ordered Zr₀.₅Ti₀.₅N (R-3m, #166), neutral Zr_Ti defect, 28-atom supercell, referenced to the pure elements | LDA (remark: doubtful: it includes the strain energy of another functional's geometry) | ΔE_f -0.25 eV
LaNi₂P₂ (I4/mmm, #139), neutral V_La defect, 25-atom supercell, referenced to the pure elements | GGA-PBEsol (remark: doubtful: it includes the strain energy of another functional's geometry) | ΔE_f 4.81 eV
SiGe (P3m1), neutral Si-on-Ge antisite (next to 3 Ge and 1 Si), 32-atom cell, Ge-rich | rVV10 (remark: doubtful: it includes the strain energy of another functional's geometry) | ΔE_f -0.25 eV
RuAl2 (Fddd), neutral Li interstitial, 24-atom cell, Al-rich | GGA-PBEsol | ΔE_f 4.49 eV
IrCoCu₂Al₄ (Cmm2, #35), neutral Al_Co defect, 32-atom supercell, referenced to the pure elements | LDA (remark: doubtful: it includes the strain energy of another functional's geometry) | ΔE_f 2.76 eV
HfSnS₄ (P3m1, #156), neutral V_S defect (site 1 of 4), 24-atom supercell, referenced to the pure elements | r²SCAN+D3(BJ) | ΔE_f 2.13 eV
RuRh (R-3m, #166), neutral V_Ru defect, 32-atom cell, Rh-rich growth conditions | SevenNet-0 (machine-learned potential) | ΔE_f 1.63 eV
rock-salt PbS, neutral Cuᵢ defect, 32-atom cell, Pb-rich growth conditions | LDA (remark: doubtful: it includes the strain energy of another functional's geometry) | ΔE_f 0.84 eV
VCoSi (F-43m, #216), neutral Co_V defect, 24-atom supercell, referenced to the pure elements | GGA-PBEsol | ΔE_f 2.34 eV
Co₄NiSi₁₀ (C2/m, #12), neutral Ni_Si defect (site 1 of 5), 45-atom supercell, referenced to the pure elements | MACE-MPA-0 (machine-learned potential) | ΔE_f 0.71 eV
ordered W₀.₂₅Mo₀.₇₅S₀.₇₅Se₁.₂₅ (P3m1, #156), neutral S_Se defect (site 5 of 5), 36-atom supercell, referenced to the pure elements | LDA (remark: doubtful: it includes the strain energy of another functional's geometry) | ΔE_f -0.54 eV
In2AlNSb2 (P3m1), neutral In vacancy (4-fold site), 24-atom cell, from the pure elements | GGA-PBE (remark: doubtful: it includes the strain energy of another functional's geometry) | ΔE_f -0.19 eV
Fe3CoB4 (Amm2), neutral B vacancy (site 1 of 3), 24-atom cell, from the pure elements | PET-OMat-S (machine-learned potential) | ΔE_f 1.24 eV
InGa₃Al₂N₆ (P3m1, #156), neutral In_Ga defect (site 2 of 3), 36-atom supercell, referenced to the pure elements | PET-MAD-S 1.6 (machine-learned potential) | ΔE_f 1.38 eV
TiSnS₃Se (P3m1, #156), neutral Sᵢ defect, 24-atom supercell, referenced to the pure elements | PET-OMat-S (machine-learned potential) (remark: doubtful: it includes the strain energy of another functional's geometry) | ΔE_f 1.85 eV
9R Li, neutral Liᵢ defect, 48-atom supercell, referenced to the pure elements | MEAM (force field) | ΔE_f 0.68 eV
W3MoS8 (Pmm2), neutral S-on-W antisite (site 1 of 3), 24-atom cell, from the pure elements | r²SCAN+D3(BJ) | ΔE_f 6.15 eV
B₂NAs (Pm, #6), neutral N_As defect (site 1 of 3), 24-atom supercell, referenced to the pure elements | GGA-PBEsol | ΔE_f -2.42 eV
rock-salt SnSe (Fm-3m, #225), neutral Snᵢ defect, 32-atom cell, Se-rich growth conditions | GGA-PBEsol | ΔE_f 3.09 eV
WMo3SeTe7 (P3m1), neutral Te vacancy (site 1 of 7), 36-atom cell, from the pure elements | r²SCAN (remark: doubtful: it includes the strain energy of another functional's geometry) | ΔE_f 1.75 eV
Nb₂CN (R-3m, #166), neutral V_N defect, 28-atom supercell, referenced to the pure elements | GGA-PBEsol | ΔE_f 1.52 eV
HfZrO4 (P21/m), neutral Hf vacancy, 24-atom cell, from the pure elements | GGA-PBEsol (remark: doubtful) | ΔE_f 17.18 eV
GeSi7 (R3), neutral Si-on-Ge antisite, 32-atom cell, Si-rich | r²SCAN+rVV10 (remark: doubtful: it includes the strain energy of another functional's geometry) | ΔE_f 1.44 eV
Ti₂CS (P6₃/mmc, #194), neutral V_Ti defect, 32-atom supercell, referenced to the pure elements | LDA (remark: doubtful: it includes the strain energy of another functional's geometry) | ΔE_f 5.34 eV